Computed values

We ran r2SCAN ΔSCF on HSE06 geometries on a Zn atom (bonded to 3 O at 1.88 to 1.92 Å; 5.3 Å from the defect's centre; 1.6 Å into the amorphous In3GaZn2O8 from the interface) at an In vacancy with added H (charge +1; spin moment 1 μB; 1.6 Å into the amorphous In3GaZn2O8 from the interface) in a stack of amorphous Al2O3 on amorphous In3GaZn2O8 (remark: atoms' shifts narrowly missed their lab check; one small model of the interface; the mean of any spin-split line; the passivant doesn't stay bonded at the defect) and found that its E_B − ⟨E_B⟩ for Zn 2p (average taken inside the amorphous In₃GaZn₂O₈ without the defect) is 0.73 eV.

When an O atom (bonded to 4 In; 3.31 Å from the defect) at an O vacancy holding one H (charge +1; as H on metal; the missing O was bonded to 2 Ga and 1 Zn; nearest metals Ga at 1.8 Å, Zn at 1.9 Å, Ga at 2.8 Å, Ga at 3.2 Å and In at 3.5 Å) in amorphous In-Ga-Zn oxide (In:Ga:Zn = 10:1:1) is calculated with HSE06 on r2SCAN geometries (remark: such values missed their lab check; a learned potential made the glass), the ¹⁷O NMR quadrupolar coupling parameter C_Q is 2.07 MHz.

We ran DFT-PBEsol on grain-boundary self-diffusion of Au along the Σ5 (210)[001] STGB in fcc Au (remark: the same calculation in r2SCAN missed its lab check) and found that its activation energy for Au vacancy migration along [001] is 0.39 eV and its activation energy for Au vacancy migration along [12̄0] is 0.38 eV.

When a Zn atom (bonded to 4 O at 1.96 to 2.13 Å; 4.1 Å from the defect's centre; 1.3 Å into the amorphous Al2O3 from the interface) at C on O's site with added H (charge +7; 2.8 Å into the amorphous InGaZn4O7 from the interface) in a stack of a-Al₂O₃/a-InGaZn₄O₇ stack is calculated with DFT-HSE06 (remark: one small model of the interface; includes a wider rearrangement of the stack; an unsure alignment; atoms move off their sites), the ground-state intrinsic atomic orbital charge q_IAO of Zn is 1.55 e.

We ran HSE06 ΔSCF on r2SCAN geometries on Si-site Ge complexed with a Li interstitial defect in alpha-quartz silica in P3₂21 (charge -1, atom: O with 1 Si at 1.59 Å, 1 Li at 1.92 Å and 1 Ge at 1.94 Å, 1.7 Å from the defect) (remark: such values missed their lab check) and found that its O 1s core-level binding energy shift from the defect-free crystal is -2.44 eV.

We ran optB88-vdW//rev-vdW-DF2 on the decomposition of surface-bound CH₃CH to surface-bound CH₃ and CH on aluminum-terminated NiAl(100) (remark: not checked against measurements) and found that its reaction energy with each species adsorbed separately is -0.45 eV.

We ran DFT-r2SCAN on substitutional Na in rhenium (Re) in P6₃/mmc (remark: not checked against measurements) and found that its heat of solution of Na from bulk sodium is 4.04 eV.

We ran RPBE//rev-vdW-DF2 on the reaction RuF₅* → RuF₄* + F* on Ru/Si-terminated CsCl-type RuSi(110) with 3.1 N(CH₃)₂ per nm² preadsorbed (supercell area of 0.97 nm²) (remark: the saddle has no imaginary mode on a rigid slab) and found that its transition-state energy relative to the gas-phase reactant is -2.29 eV.

When the reaction Ir(CH2CHCH2)(CO)* → Ir(CH2CHCH2)* + CO* on Ir(100) is calculated with harmonic transition-state theory on r2SCAN+rVV10//rev-vdW-DF2 (remark: the same calculation in rev-vdW-DF2 missed its lab check on barriers), the log10(k_f/s⁻¹) at 200 °C is 9.5, the log10(k_f/s⁻¹) at 300 °C is 10.2, the log10(k_f/s⁻¹) at 400 °C is 10.7 and the log10 of the reverse rate constant in s⁻¹ at 300 °C, per site at unit coverages is 9.2.

We ran DFT-r2SCAN on Au on Ni's site in amorphous Ni55W45 (mean over sites) (remark: not checked against measurements; a learned potential made the glass) and found that its substitutional energy with respect to bulk gold and bulk nickel is 1.16 eV.

We ran r2SCAN+rVV10 on a C atom (bonded to 3 H and C) of intact adsorbed EtSH on clean amorphous Al₂O₃ (surface coverage 0.90 nm⁻²) (remark: one small patch, and a learned potential made the glass; at best metastable, as a reacted form is lower) and found that its interatomic distance between bonded C and H atoms is 1.09 Å, its r(C-C) is 1.51 Å and its height above the topmost non-hydrogen atom of the adsorbate-free surface is 1.6 Å.

When the recoil ejection of Al from the surface of uncovered AlN(101̄0) substrate (Al atom 0.76 Å below the topmost atom, with 4 Al-N bonds to the surface, recoil along the outward surface normal, 0.93 nm² cell, 0 K) is calculated with DFT-r2SCAN, the mean aluminum-nitrogen bond length to the surface before the kick is 1.88 Å, the Bader partial charge on the recoil aluminum atom before it is kicked is 2.40 e and the mean Bader charge on the bonded N neighbors before the kick is -2.35 e.

We ran DFT-PBEsol on Mo5Si3 in I4/mcm (W5Si3-type structure, in tension along [110], other stresses relaxed) (remark: the same calculation in r2SCAN missed its lab check; in r2SCAN an instability sets in before the peak) and found that its tensile σ_ideal (first true-stress peak) is 29.0 GPa.

When gaseous SnBr3 (name: tin tribromide) is calculated with binary-encounter-Bethe (BEB) theory on G0W0 levels//ωB97X-D3(BJ) (remark: not checked against measurements), the total electron-impact ionization cross section Q_ion(70 eV) is 16.7 Å², the total electron-impact ionization cross section Q_ion(100 eV) is 15.4 Å², the total electron-impact ionization cross section Q_ion(200 eV) is 11.3 Å², the total electron-impact ionization cross section Q_ion(500 eV) is 6.21 Å² and the total electron-impact ionization cross section Q_ion(1000 eV) is 3.66 Å².

When an O atom (in ClMoO2; bonded to Mo) of reacted MoO2Cl2 (split into ClMoO2 (on O and Y) and Cl (on Y)) on fluorinated bixbyite Y₂O₃(111) at a bridging F coverage of 3.1 nm⁻² (surface coverage 0.52 nm⁻²) is calculated with r2SCAN ΔSCF on r2SCAN+rVV10 geometries (remark: not checked against measurements; other products may be lower; less sure, as electrons probably drifted into a level that the hole pulls down), the ΔBE(O 1s) vs. O bonded to Mo in MoO₂Cl₂(g) is -2.11 eV and the O 1s core-level shift minus its initial-state part, relative to O bonded to Mo in gas-phase MoO₂Cl₂ is -1.22 eV.

When the gas-phase ion-pair formation e⁻ + WO(NMe2) → WO⁻ + NMe2⁺ (rearranged) + e⁻ is calculated with r2SCAN-D4//ωB97X-D3(BJ) (remark: not checked against measurements), the minimum energy thermochemically required for the reaction at 0 K is 8.70 eV.

When a Lu interstitial in lutetium monosilicide (LuSi) in Cmcm is calculated with RPBE (remark: the same calculation in r2SCAN missed its lab check on diffusion in compounds; its lowest form is Lu on Si's site plus Si interstitial), the transition-state energy for migration along the b axis, referenced to the unreconstructed defect is 1.30 eV.

When the reaction Rh(hfac)(CO)2* + O* → Rh(CF3C(O)CC(CF3)O)(CO)2* + OH* on Rh(100) (hfac: hexafluoroacetylacetonate) is calculated with harmonic transition-state theory on r2SCAN+rVV10//rev-vdW-DF2 (remark: the same calculation in rev-vdW-DF2 missed its lab check on barriers; the barrier may be too low, as DFT didn't follow the whole path), the log₁₀(k_1/s⁻¹), forward step, per site with θ = 1 for each adsorbed reactant, T = 200 °C is 0.2, the log₁₀(k_1/s⁻¹), forward step, per site with θ = 1 for each adsorbed reactant, T = 300 °C is 2.4, the log₁₀(k_1/s⁻¹), forward step, per site with θ = 1 for each adsorbed reactant, T = 400 °C is 3.9 and the log10 of the reverse rate constant in s⁻¹ at 300 °C, per site at unit coverages is 4.4.

We ran HSE06 on r2SCAN geometries on a Ga atom (bonded to 4 O; 3.33 Å from the defect) at interstitial H (charge -1; as H on metal; nearest metals Zn at 1.7 Å, In at 1.9 Å, Zn at 2.6 Å, In at 3.2 Å and In at 3.3 Å) in amorphous In-Ga-Zn oxide (In:Ga:Zn = 5:1:3) (remark: such values missed their lab check; a learned potential made the glass; usually not the lowest form at this charge; includes a lasting rearrangement of the glass; the sign means little, as η is near 1) and found that its ⁷¹Ga quadrupole coupling constant (C_Q) is 10.3 MHz.

When the gas-phase dissociation Cu(acac)(thf) → Cu(thf) + acac (acac: acetylacetonato, thf: tetrahydrofuran) is calculated with PBE0-D3(BJ)//ωB97X-D3(BJ) (remark: not checked against measurements), the bond strength (BDE, 0 K) is 3.83 eV.

When ZrO₂ in the polar orthorhombic Pca2_1 structure with La replacing 3.12% and Sc replacing 3.12% of the cations, charge-balanced by vacancies on 1.56% of the O sites (cell and ions relaxed to zero stress, single Zr₃₀LaScO₆₃ SQS cell, single-domain state, 1 along the long axis, 3 along P measured from the fluorite phase) is calculated with DFT-r2SCAN (remark: not checked against measurements), the stress-form piezoelectric constant (e33) is -1.45 C m⁻², the stress-form piezoelectric constant (e31) is -1.77 C m⁻², the stress-form piezoelectric constant (e32) is -1.99 C m⁻², the stress-form piezoelectric constant (e15) is -0.30 C m⁻² and the stress-form piezoelectric constant (e24) is 0.65 C m⁻².

We ran PBEsol on r2SCAN+rVV10 geometries on an orthorhombic (Pca2_1) Hf₀.₅Zr₀.₅O₂(111) ferroelectric capacitor with Ru(0001) electrodes at zero bias (6 cation planes thick, ordered alloy, hcp Ru strained to fit the film, abrupt single-domain model, polarization counted from cubic fluorite, with Mo in place of all the outermost cations and 1 O added for each outermost cation at its top interface, polarized toward the top interface) (remark: the same calculation in HSE06 missed its lab check; rough, as the potential in the film isn't linear; the film became distorted at an interface) and found that its φ_Bn at the interface where P points from the electrode into the film is 1.72 eV, its Schottky barrier for electrons Φ_Bn (P toward the contact) is 2.00 eV, its hole barrier height for polarization directed away from the interface is 2.39 eV and its Φ_p (P pointing toward the interface) is 2.11 eV.

We ran RPBE on a Si dangling bond (backed by two Si and one Ge, a centre of the Pb family) near the interface of SiO2 on Si0.75Ge0.25(001) strained to Si (0.9 Å into the Si0.75Ge0.25 from interface 1, total charge 0, reaction: Si-F + H2O → Si-OH + HF) (remark: one path at one site in one model; not checked against measurements) and found that its energy of the activated complex (ref. charge-neutral passivated site alone and free H₂O) is 1.44 eV and its final-state energy relative to the isolated neutral passivated site and gas-phase H₂O is 0.61 eV.

We ran rev-vdW-DF2 on the decomposition of surface-bound MoO₂I₂ to surface-bound MoOI₂ and O on Mo(321) with 16.2 coadsorbed B atoms per nm² (supercell area of 1.11 nm²) (remark: this method missed its lab check on clean surfaces' barriers; it may split as it lands; the saddle has no imaginary mode on a rigid slab; the surface itself rearranges; the search may have missed a lower arrangement of the layer) and found that its forward barrier E_a,fwd, referenced to the adsorbed reactant is 0.91 eV.

When a Si atom (in C4H12NSi; bonded to 2 H and N, and to O of the surface) of the adsorbed product of the step O-H* + SiH2(NEt2)2 → O-SiH2(NEt2)* + HNEt2 on Ge(100)-(2×1), with one OH and one H on each dimer, and every OH on the same side of the row (coverage 0.78 per nm²) is calculated with PBEsol ΔSCF on r2SCAN+rVV10 geometries (remark: its lab check passed, but had no case like this; the product may have lower forms), the Si 2p3/2 core-level binding energy (CLBE, from the surface's pre-adsorption vacuum level, aligned to one measured peak) is 105.76 eV.

When the decomposition of MoF₅* to MoF₄* + F* over silicon-terminated tetragonal MoSi₂(112) with preadsorbed iodine (5.6 atoms/nm²) (supercell area of 1.24 nm²) is calculated with optB88-vdW//rev-vdW-DF2 (remark: the same calculation in rev-vdW-DF2 missed its lab check on clean surfaces' barriers; the surface itself rearranges; the layer rearranges into a higher form than its reference, and a lower one may exist; the search may have missed a lower arrangement of the layer; further bonds break past the saddle), the forward barrier E_a,fwd, referenced to the adsorbed reactant is 0.60 eV and the transition-state energy relative to the gas-phase reactant is -0.55 eV.

When a Si dangling bond (backed by two O and one Si) near the interface of SiO2 on Si(001) (model 2) (0.9 Å into the amorphous SiO2 from interface 1, total charge +1, reaction: Si-H → bare Si + H on a nearby anion) is calculated with HISS (remark: one path at one site in one model; the same calculation in HSE06 missed its lab check), the backward barrier is 0.24 eV.

When AlGaTe₃ monolayer, α-In₂Se₃ structure, tellurium-aluminum-tellurium-gallium-tellurium from the bottom (polar AbBaC arrangement at its own equilibrium lattice, where the polar form has its tetrahedrally coordinated metal below) is calculated with DFT-PBEsol (remark: not checked against measurements; rough, as the gap is nearly or fully closed; the gap closes away from the polar form, so it's sensitive to the k-mesh; the polar form is unstable), the total energy minus that of the polar structure is 2.85 meV per 5-atom cell.

When interstitial hydrogen in amorphous indium tungsten oxide (In:W = 5:1) (E_F = E_CBM, μ = ½E(H₂)) is calculated with HISS (remark: a learned potential made the glass; not checked against measurements; single trapped electrons weren't searched, and may be lower in hybrids), the sample-to-sample standard deviation of the lowest-energy-site formation energy, charge state +1 is 0.19 eV and the standard deviation across samples of the formation energy at the most stable site in charge state -1 (hydride only for charge -1) is 0.05 eV.

We ran r2SCAN+rVV10 + harmonic transition-state theory on rescaled rev-vdW-DF2 geometries and vibrations on inward nitrogen diffusion at NbSi₂(101̄2) (Si-terminated) (adsorbed nitrogen at 4.9 atoms per nm² (5 per cell), only the most loosely bound atom leaving the adlayer, from its most favorable surface site to its most favorable site at most 2.15 Å below the surface) (remark: not checked against measurements) and found that its base-10 logarithm of the rate constant in s⁻¹ at 200 °C is -0.9, its base-10 logarithm of the rate constant in s⁻¹ at 300 °C is 1.5 and its base-10 logarithm of the rate constant in s⁻¹ at 400 °C is 3.3.

We ran r2SCAN+rVV10 on Ge-site Nb in ordered GeSe₀.₇₅S₀.₂₅ in P1̄ (chemically ordered alloy, 2i lattice site, coordination shell of 1 S and 2 Se with mean radius 2.53 Å) (remark: the spin is unsure) and found that its number of singly occupied orbitals in the +2 charge state is 1, its number of singly occupied orbitals in the +1 charge state is 2, its number of singly occupied orbitals in the 0 charge state is 3, its number of singly occupied orbitals in the -1 charge state is 2, its number of singly occupied orbitals in the -2 charge state is 1 and its on-site magnetic moment of Nb in the +2 charge state, integrated over the PAW sphere is 0.76 μ_B.

We ran PBEsol on r2SCAN geometries on Ca diffusion by exchange with a vacancy in vanadium nitride (VN) in P6̄m2 (at a V lattice site with a paired V vacancy, rich limits bounded by the pure elements or by spontaneously forming vacancies, no competing compounds included) (remark: the same calculation in r2SCAN missed its lab check; a structure wasn't relaxed in its final electronic state; diffusion in real samples may be far faster) and found that its Q with thermal equilibrium vacancies (V-rich limit) is 6.67 eV and its Q with thermal equilibrium vacancies (N-rich limit) is 3.91 eV.